Compound, Symmetry, Case, Theory, Remark, Hole conductivity effective mass (directional harmonic mean) [m_0]
Ca3SO6, No. 11, -, LDA, -, 1.144
BiSbSe3, No. 9, -, PBE, -, 0.681
cristobalite-type BPO4, No. 82, "(001) biaxial strain, ε = +0.8%", mBJ, doubtful, 5.046
K2PdC2, No. 164, -, r2SCAN, doubtful, 0.754